Q: What does PBE0+SOC give for Cd2Hg3Te5 [R3m]?
A: The computed band gap E$_g$ is 0.61 eV.